ScRu2RhB2 (space group Cmmm) / BLYP / cell volume per atom: 13.3 A^3/atom
LaNiGa5 (space group P4/mmm) / r²SCAN / cell volume per atom: 18.7 A^3/atom